Calculations on Ti<sub>4</sub>VSiSb<sub>2</sub> (#140) with r²SCAN+rVV10 yield a heat of formation of -0.68 eV/atom.